Calculated properties

Compound & System & Functional & Remark & Dissociation energy for release of a free N atom, E_F = E_VBM of a-InGaZnO₄ [eV] \\
\hline
N-decorated O vacancy near the interface of amorphous SiO₂ on amorphous InGaZnO₄ (interface model 2) & within non-crystalline InGaZnO₄, 0.5 Å from interface no. 2 & HISS & one site in one model; the defect moves or rebonds away from this site; a lower structure may be missing; includes a wider rearrangement of the stack; an unsure charge correction; not checked against measurements & 5.19 \\